First-principles data

Crystal	Symmetry	Case	Functional	Remark	A_iso(⁵⁹Co) [MHz]	Axial hyperfine interaction constant b for Co-59 (A∥ = a + 2b) [MHz]
diamond cubic Si	Fd-3m, No. 227	cobalt in an interstitial position, charge +1, spin 1, about Td symmetry, nucleus: Co with 10 Si at 2.42 to 2.74 Å, part of the defect and with the most spin	DD-PBE0 on HSE06 geometries	transition-metal guests' couplings missed their lab check; the orbital term is left out, and may be large	-108	0.00